DFT results

Formula, Symmetry, Case, Theory, Remark, Result
Na2LiAlF6 (sodium lithium aluminum fluoride), "P21/c, monoclinic", "(010)-oriented surface, terminated by F over F, from the bulk band edges", r²SCAN, -, electron affinity (EA) 1.21 eV
Cu2CdSnSe2S2, Fmm2, Co on Sn's site, r2SCAN with HSE06 band edges, -, number of singly occupied orbitals in the 0 charge state 1; number of singly occupied orbitals in the -1 charge state 4
O6Si2W, "C2/c, monoclinic", "neutral O vacancy defect (Vac(O)), 8f site at (0.14, 0.25, 0.21), O-rich conditions", r2SCAN+U, -, net moment change 0.0 μ_B
BaNaO9P3, "P212121, orthorhombic", "O vacancy defect (Vac(O)), Wyckoff position 4a (0.18, 0.69, 0.13)", DD-RSH-CAM, further charges may be stable, (2+/0) transition level above the valence band 4.82 eV; (2+/0) transition level below the conduction band 5.61 eV
ordered Hf0.5Zr0.5O2, "Pc, monoclinic", "La–N complex (La(Zr)–N(O)), long-range-ordered alloy", r²SCAN, La_Zr–N_O(+4) has rearranged away from the named sites; La_Zr–N_O(+4) may not be converged, (4+/2+) transition level above the valence band 0.39 eV
β-nickel sulphide (11-20) surface, -, terminated by S over Ni, r²SCAN, -, m_loc of the uppermost Ni sites 0.00 μ_B
Pd2B (palladium boride), "Pnnm, orthorhombic", "(110)-oriented surface, terminated by Pd over Pd and 2 B", r²SCAN, -, E_surf 1.46 J/m^2
Gd0.375Y0.625VO4, "I41/amd, tetragonal", random substitutional alloy, HSE06, -, theoretical band gap 4.49 eV